| Formula | Space group | Case | Functional | Result | observed |
|---|---|---|---|---|---|
| Al₃FeHf₂ | Pmna | double counting: fixed, kelvin: 600 | r2SCAN+DMFT at 600 K with a fixed double counting, paramagnetic | DMFT gap in the paramagnetic phase 0.0 eV | - |
| MoSeF7 | P21/c | - | r2SCAN+U+rVV10 | formation enthalpy -2.21 eV per atom | - |
| CaIrO3-type sodium nickel trifluoride | - | - | r2SCAN | magnetic moment 0.00 μB/atom | NaNiF3 (phase not stated): saturation moment per atom 0.0118 μB (in a saturating field, 77 K, weak ferromagnetic moment of canted antiferromagnet) |
| AlMn₂Zn | Fm3̄m | - | r2SCAN | magnetic moment 1.74 μB/atom | - |